HSE06 predicts that diffusion of interstitial hydrogen in GeO2 (α-quartz, charge state +1) (remark: this method missed its lab check) has a migration energy barrier for 3D percolation of 0.31 eV.

r²SCAN gives Mo and N on each other's sites in hexagonal molybdenum nitride MoN (P6_3/mmc) (charge: 0) (remark: ends as another defect, in which an exchanged atom lies far from the site that it was given) a formation energy of a close antisite pair of 10.38 eV.

r2SCAN with HSE06 band edges predicts that orthorhombic calcium niobium oxide CaNb2O4 (Pbcm) has a p-type doping limit above the VBM of -1.20 eV and an n-type pinning energy below the conduction band minimum of 0.35 eV.

r2SCAN+rVV10 with HSE06 band edges gives a Li_Cd center in orthorhombic cesium yttrium cadmium selenide CsYCdSe3 (Cmcm) (remark: further charges may be stable) a (-/0) CTL above the VBM of 0.52 eV and a (-/0) CTL below the CBM of 2.61 eV.

r²SCAN predicts that the (001) surface of ScMn2 (Cmcm) (ending in half a plane of Mn over Sc) has a sphere-integrated magnetisation of the outermost manganese atoms of 4.12 μB.

r2SCAN+rVV10 predicts that trigonal hafnium selenide HfSe2 (P-3m1) has an E_exf of 18.5 meV/Å^2, a per-atom exfoliation energy of 75 meV per atom and a depth of the monolayer valence band maximum below the vacuum level of 5.89 eV.

r2SCAN with HSE06 band edges gives a H_i center in monoclinic vanadium oxide V2O5 (Cc) (optimal growth conditions for forming the defect) (remark: further charges may be stable) a charge-state +1 formation energy (E_F at the VB maximum) of -2.38 eV and a charge-state 0 formation energy (E_F at the VB maximum) of 0.22 eV.

r²SCAN gives the (2 0 -1) facet of monoclinic scandium zirconium nitride ScZr5N4 (C2/m) (a half-occupied layer of Zr termination above Zr and 2 N) a directionally averaged tensile surface stress of 1.5 N/m.